Computed values

1. ZnIr2Te4 [Fd-3m]: r2SCAN (remark: without LO-TO splitting) maximum zone-center phonon frequency (no LO-TO splitting) 206 cm^-1
2. RbVOBrCl3 [P1]: HSE06 incompressibility 4 GPa
3. ordered AlP0.75Sb0.25 [Amm2], uniaxially strained by -1.2% along [100]: PET-OMAD-S (machine-learned potential) energy difference ΔE with respect to the unstrained lattice 0.865 meV atom⁻¹, applied uniaxial stress (σ > 0 for tension) -1.026 GPa
4. TiAuGa [F-43m], biaxially strained by -1.2% in the (001) plane: TASK calculated energy gap 0.88 eV
5. ScAgSnS3 [Cmc2_1]: SevenNet-0+D3(BJ) (machine-learned potential) (remark: doubtful) shear modulus (VRH average) 12.32 GPa, Hill-averaged Young's modulus 33.61 GPa, frequency of the highest optical mode at Γ in the computed cell 312.3 cm^-1, Hill-averaged Poisson ratio 0.364, polycrystalline longitudinal sound velocity 3.470 km/s, transverse elastic wave velocity in the polycrystal 1.605 km/s
6. HfZr3C [Pm-3m], at the lattice parameters of HfZr3O: PBEsol DOS within ~0.2 eV of EF 1.025 states/eV per atom, Drude plasma energy ħω_p averaged over directions 4.365 eV, direction-averaged ρλ 9.929 10⁻¹⁶ Ω m²
7. ZrLiAg [P4/nmm]: PBEsol E_f 0.00 eV atom⁻¹
8. ordered PbSe0.5Te0.5 [R-3m], biaxially strained by -3% in the (0001) plane: HISS+SOC energy difference ΔE with respect to the unstrained lattice 10.94 meV atom⁻¹, avg. in-plane stress (+ = tension) -1.785 GPa
9. thortveitite-type scandium digermanate [C2/m], biaxially strained by -0.75% in the (100) plane: HSE06 calculated energy gap 6.41 eV
10. TaCo2B4 [Immm]: PBEsol incompressibility 317 GPa
11. ordered AlSi0.25Ge0.75P [Cm]: r2SCAN E_f -0.42 eV atom⁻¹
12. ordered Hg0.5Zn0.5Te [R3m]: M06-SX calculated minimum direct band gap 0.938 eV